First-principles data

| formula | symmetry | system | functional | computed band gap E_g [eV] |
|---|---|---|---|---|
| (010)-oriented monoclinic Al2As3In3P2 surface | Cm | 8.3 Å thick | HSE06@PBE | 1.9 |